Simulation summary

Task: estimate the a search for surface states (r2SCAN+rVV10) result for Ca2P2Se6 (P2_1/c) (face: (1 0 0)).
Answer: theoretical part of the gap that surface states fill 0.12 eV, theoretical reach of filled surface states into the gap 0.10 eV and theoretical reach of empty surface states into the gap 0.02 eV

Q: What does a search for surface states (r2SCAN) give for BiInS2 (bismuth indium sulfide) (P2_1/c) (remark: a narrow gap among heavy atoms, without spin-orbit coupling)?
A: The theoretical part of the gap that surface states fill is 0.00 eV, the theoretical reach of filled surface states into the gap is 0.00 eV and the theoretical reach of empty surface states into the gap is 0.00 eV.